## SrSnO in P4/nmm, No. 129
r²SCAN results
volume: 27.4 Å³ per atom

## NaLiInGe in P-3m1, No. 164
r²SCAN results
volume: 21.7 Å³ per atom

## Mg3Co2Ru in P-3m1, No. 164, spin-unpolarized
r²SCAN results
volume: 14.1 Å³ per atom

## Sc2MoO5 in C2/m, No. 12
HSE06 results
volume: 11.4 Å³ per atom

## NiScGa2S5 in P3m1, No. 156
rev-vdW-DF2 results
volume: 19.9 Å³ per atom

## Ba2V2Se5 in Pnma, No. 62
r²SCAN results
volume: 28.8 Å³ per atom

## Mg8VO9 in P-3m1
r²SCAN results
volume: 9.3 Å³ per atom

## Sr2Cu(PO4)2 in C2/m, No. 12
r2SCAN+U results
volume: 14.2 Å³ per atom